Simulation summary

According to HSE06 + transition-state theory with a kT/h prefactor, a Si dangling bond backed by two C and one N near the nitrided SiO2/4H-SiC(11-20) interface (0.6 Å into the 4H-SiC from interface 1, total charge 0, reaction: Si• + H2O → Si-OH + H) (remark: one path at one site in one model; the bonds that change differ from those named; not checked against measurements) has a log10 of the zero-point-corrected reverse rate per second (at 125 °C) of 1.5 and a log10 of the zero-point-corrected reverse rate per second (at 400 °C) of 6.4.
At the LC-ωPBE + transition-state theory with a kT/h prefactor level, a Ge dangling bond (backed by two Ge and one O) near the interface of SiO2 on Ge(001) (0.6 Å into the Ge from interface 1, total charge 0, reaction: Ge• + NH3 → Ge-NH2 + H) (remark: one path at one site in one model; the bonds that change differ from those named; the released atom ends up bonded, not free; not checked against measurements) shows a log10 of the zero-point-corrected reverse rate per second (at 125 °C) of 8.6 and a log10 of the zero-point-corrected reverse rate per second (at 400 °C) of 10.6.
According to HSE06 + transition-state theory with a kT/h prefactor, a missing O atom near the interface of La-doped HfO2/SiO2 on an Si(001) substrate (1.0 Å into the amorphous HfO2 from interface 2, the first interface of SiO2 with HfO2, total charge +1, reaction: H in the O vacancy → the vacancy + H on a nearby anion) (remark: one path at one site in one model; an end point may not be fully relaxed; may include a change elsewhere in the stack; not checked against measurements) has a log10 of the zero-point-corrected reverse rate per second (at 125 °C) of 6.4 and a log10 of the zero-point-corrected reverse rate per second (at 400 °C) of 9.3.
At the HSE06 + transition-state theory with a kT/h prefactor level, a near-interfacial O vacancy in the Al2O3/GaSb(001) heterostructure (Ga-terminated substrate) (0.2 Å into the amorphous Al2O3 from interface 1, the upper cation-terminated (001) face of GaSb against Al2O3, total charge +1, reaction: H in the O vacancy → the vacancy + H on a nearby anion) (remark: one path at one site in one model; the products have a lower arrangement; not checked against measurements) shows a log10 of the zero-point-corrected reverse rate per second (at 125 °C) of 5.8 and a log10 of the zero-point-corrected reverse rate per second (at 400 °C) of 8.9.
At the r²SCAN+rVV10 + transition-state theory with a kT/h prefactor level, a Ge dangling bond, two Ge and one Si backbonds, near the SiO2/Si0.25Ge0.75(001) interface with relaxed Si0.25Ge0.75 (0.5 Å into the Si0.25Ge0.75 from interface 2, total charge 0, reaction: Ge• + HCl → Ge-Cl + H) (remark: one path at one site in one model; the released atom ends up bonded, not free; more than one step, with one saddle converged; not checked against measurements) shows a log10 of the zero-point-corrected reverse rate per second (at 125 °C) of 1.7 and a log10 of the zero-point-corrected reverse rate per second (at 400 °C) of 6.5.
According to HISS + transition-state theory with a kT/h prefactor, a silicon dangling bond back-bonded to three silicon atoms near the interface of SiO2 with Si(001) (0.7 Å into the Si from interface 2, total charge 0, reaction: Si-H → bare Si + H in a nearby bond) (remark: one path at one site in one model; the products have a lower arrangement; the same calculation in HSE06 missed its lab check) has a log10 of the zero-point-corrected reverse rate per second (at 125 °C) of 9.1 and a log10 of the zero-point-corrected reverse rate per second (at 400 °C) of 10.9.
At the HSE06 + transition-state theory with a kT/h prefactor level, a Ga dangling bond (backed by three As) near the interface of Al2O3 on In0.5Ga0.5As(110) (1.2 Å into the In0.5Ga0.5As from interface 1, the upper (110) face of In0.5Ga0.5As against Al2O3, total charge +1, reaction: Ga-H + H in a bond of the channel → bare Ga + H2) (remark: one path at one site in one model; the bonds that change differ from those named; not checked against measurements) shows a log10 of the zero-point-corrected reverse rate per second (at 125 °C) of -2.2 and a log10 of the zero-point-corrected reverse rate per second (at 400 °C) of 4.2.
According to HISS + transition-state theory with a kT/h prefactor, an N DB with two Si back bonds near the Si3N4/(001) Si interface (1.6 Å into the amorphous Si3N4 from interface 1, total charge 0, reaction: N-H → bare N + H in a nearby bond) (remark: one path at one site in one model; the bonds that change differ from those named; the products have a lower arrangement; not checked against measurements) has a log10 of the zero-point-corrected reverse rate per second (at 125 °C) of 4.6 and a log10 of the zero-point-corrected reverse rate per second (at 400 °C) of 8.2.
According to r²SCAN+rVV10 + transition-state theory with a kT/h prefactor, oxygen vacancy near the a-ZrO2/a-Al2O3 interface (0.6 Å into the amorphous ZrO2 from interface 1, total charge 0, reaction: the O vacancy + H2 → 2 H on its cations) (remark: one path at one site in one model; the H2 is bound to the site; an end point may not be fully relaxed; more than one step, with one saddle converged; not checked against measurements) has a log10 of the zero-point-corrected reverse rate per second (at 125 °C) of -0.8 and a log10 of the zero-point-corrected reverse rate per second (at 400 °C) of 5.0.
At the HISS + transition-state theory with a kT/h prefactor level, an O vacancy near the interface of orthorhombic HfO2(100) on amorphous SiO2 (1.9 Å into the amorphous SiO2 from interface 1, total charge 0, reaction: Si-Si + H2 → Si-H + H-Si) (remark: one path at one site in one model; may include a change elsewhere in the stack; the products have a lower arrangement; not checked against measurements) shows a log10 of the zero-point-corrected reverse rate per second (at 125 °C) of -14.2 and a log10 of the zero-point-corrected reverse rate per second (at 400 °C) of -2.9.
At the r²SCAN + transition-state theory with a kT/h prefactor level, an interfacial Ge dangling bond (Si₂Ge back-bonds) at SiO2 on unstrained Si0.75Ge0.25(001) (0.9 Å into the Si0.75Ge0.25 from interface 1, total charge 0, reaction: Ge• + HF → Ge-F + H) (remark: one path at one site in one model; the released atom ends up bonded, not free; the products have a lower arrangement; not checked against measurements) shows a log10 of the zero-point-corrected reverse rate per second (at 125 °C) of 3.2 and a log10 of the zero-point-corrected reverse rate per second (at 400 °C) of 7.4.
According to HSE06 + transition-state theory with a kT/h prefactor, a Si dangling bond (backed by one Ge, one O and one Si) near the interface of SiO2 on Si0.5Ge0.5(001) strained to Si (0.7 Å into the Si0.5Ge0.5 from interface 2, total charge 0, reaction: Si• + H2O → Si-OH + H) (remark: one path at one site in one model; the bonds that change differ from those named; the released atom ends up bonded, not free; only one step of a longer route, starting from an intermediate; not checked against measurements) has a log10 of the zero-point-corrected reverse rate per second (at 125 °C) of 4.2 and a log10 of the zero-point-corrected reverse rate per second (at 400 °C) of 8.0.
At the LC-ωPBE + transition-state theory with a kT/h prefactor level, three-coordinated Si defect (2 × N, 1 × O neighbors) near the interface of Si(001) with Si2N2O (3.4 Å into the amorphous Si2N2O from interface 2, total charge 0, reaction: Si• + HF → Si-F + H) (remark: one path at one site in one model; the released atom ends up bonded, not free; an end point may not be fully relaxed; more than one step, with one saddle converged; not checked against measurements) shows a log10 of the zero-point-corrected reverse rate per second (at 125 °C) of -18.0 and a log10 of the zero-point-corrected reverse rate per second (at 400 °C) of -5.1.